Within DFT (PBEsol), HfNbCN (space group No. 123) (in the unit cell of TiNbCN) is found to have a nearest-neighbor distance averaged over all atoms of 2.168 angstrom and a Hf-site bond length averaged over the 6 nearest neighbours of 2.168 angstrom.

Within rVV10, W2SeTe3 (space group P3m1) (+3.6% biaxial strain in the (0001) plane, other dimensions held) is found to have a nearest-neighbor distance averaged over all atoms of 2.736 angstrom, a d_min(Se–first shell) of 2.640 angstrom and a distance from selenium to the furthest atom in its first coordination sphere of 2.640 angstrom.

Within DFT (PBE), a sheet of Pt2ZrTiS8 is found to have a nearest-neighbor distance averaged over all atoms of 2.438 angstrom, a separation of the outermost nuclei along the surface normal of 3.002 angstrom, a unit cell dimension a of 3.569 angstrom, a unit-cell edge length b of 11.81 angstrom and a Pt-site bond length averaged over the 6 nearest neighbours of 2.426 angstrom.

perovskite RbMnF3 (space group No. 221) (+2% equibiaxial strain in (001), other strain components zero) was studied in DFT (PBEsol), where its nearest-neighbor distance averaged over all atoms equals 2.300 angstrom, its d_min(Rb–first shell) equals 3.004 angstrom and its distance from rubidium to the furthest atom in its first coordination sphere equals 3.033 angstrom.

Within DFT (PBE), TaNb3C3 (space group No. 160) (+1.5% equibiaxial strain in (0001), other strain components zero) is found to have a nearest-neighbor distance averaged over all atoms of 2.217 angstrom, a d_min(Ta–first shell) of 2.162 angstrom and a distance from tantalum to the furthest atom in its first coordination sphere of 2.162 angstrom.

Within DFT (PBEsol), an atomically thin sheet of ZrS2 (+2% in-plane biaxial strain) is found to have a nearest-neighbor distance averaged over all atoms of 2.565 angstrom, a separation of the outermost nuclei along the surface normal of 2.829 angstrom, a d_min(S–first shell) of 2.565 angstrom and a distance from sulfur to the furthest atom in its first coordination sphere of 2.565 angstrom.

Within DFT (PBEsol), an atomically thin sheet of PtSe2 is found to have a nearest-neighbor distance averaged over all atoms of 2.500 angstrom, a separation of the outermost nuclei along the surface normal of 2.598 angstrom, a unit cell dimension a of 3.699 angstrom and a Se-site bond length averaged over the 3 nearest neighbours of 2.500 angstrom.

Within DFT (PBE), chalcopyrite ZnGeAs2 (space group I-42d) (+1.5% uniaxial strain along [001], other dimensions held) is found to have a nearest-neighbor distance averaged over all atoms of 2.494 angstrom, a d_min(As–first shell) of 2.494 angstrom and a distance from arsenic to the furthest atom in its first coordination sphere of 2.494 angstrom.

Within DFT (PBEsol), ordered SrHf0.5Ti0.5O3 (space group No. 83) (uniaxial [001] strain of -1.5%, laterally clamped) is found to have a nearest-neighbor distance averaged over all atoms of 2.092 angstrom, a d_min(Sr–first shell) of 2.599 angstrom and a distance from strontium to the furthest atom in its first coordination sphere of 3.042 angstrom.

CsCr2O6 (space group No. 227) (in the unit cell of CsMo2O6) was studied in DFT (PBE), where its nearest-neighbor distance averaged over all atoms equals 2.075 angstrom and its Cr-site bond length averaged over the 6 nearest neighbours equals 1.916 angstrom.

Ba2SrTi3O9 (space group P4mm) (+2.4% biaxial strain in the (001) plane, other dimensions held) was studied in DFT (PBEsol), where its nearest-neighbor distance averaged over all atoms equals 2.103 angstrom, its d_min(Ti–first shell) equals 1.813 angstrom and its distance from titanium to the furthest atom in its first coordination sphere equals 2.217 angstrom.

Within DFT (PBE), ScAlN2 (space group P3m1) (on the lattice of AlGaN2) is found to have a nearest-neighbor distance averaged over all atoms of 1.886 angstrom and a Sc-site bond length averaged over the 4 nearest neighbours of 1.995 angstrom.

Mg5HgSTe2Se3 (space group No. 8) (+2.4% equibiaxial strain in (100), other strain components zero) was studied in DFT (PBEsol), where its nearest-neighbor distance averaged over all atoms equals 2.623 angstrom, its d_min(S–first shell) equals 2.527 angstrom and its distance from sulfur to the furthest atom in its first coordination sphere equals 2.566 angstrom.

Sr2AlBiO6 (space group No. 123) (in the unit cell of Sr2AlTaO6) was studied in DFT (PBEsol), where its nearest-neighbor distance averaged over all atoms equals 2.057 angstrom and its Bi-site bond length averaged over the 6 nearest neighbours equals 1.984 angstrom.

Within DFT (PBE), A15 Zr3Au (space group No. 223) (+2% equibiaxial strain in (110), other strain components zero) is found to have a nearest-neighbor distance averaged over all atoms of 2.870 angstrom, a d_min(Zr–first shell) of 2.789 angstrom and a distance from zirconium to the furthest atom in its first coordination sphere of 3.458 angstrom.

Within DFT (PBEsol), Sn2SbAuTe5 (space group No. 156) (in the unit cell of Ge2SbAuTe5) is found to have a nearest-neighbor distance averaged over all atoms of 2.912 angstrom and a Sn-site bond length averaged over the 6 nearest neighbours of 3.004 angstrom.